crystal, symmetry, case, theory, remark, result
mercury phosphide HgP2, P63/mmc, at 2 GPa, vdW-DF, doubtful: it relaxed to a cell whose proportions differ from the given one's by over 8%, volume 22 Å³/atom
CaOCl, C2/m, -, PET-MAD-S 1.6 (machine-learned potential), -, shear modulus (Hill average) 13.40 GPa; Young's modulus (Hill average) 34.31 GPa; Poisson's ratio (Hill average) 0.280; longitudinal speed of sound in a polycrystal 4.181 km/s; transverse speed of sound in a polycrystal 2.312 km/s; elastic Debye temperature 281.6 K
potassium silver vanadium oxide KAg2VO4, I-42m, -, r2SCAN0, -, theoretical band gap 3.6 eV
Cs2SbOF5, I4mm, -, r2SCAN meta-GGA, -, lowest optical phonon at the zone centre (negative if imaginary) 44.28 cm⁻¹; mean electronic relative permittivity 2.116; long-wavelength refractive index (mean over directions) 1.455; birefringence (extraordinary less ordinary index) 0.012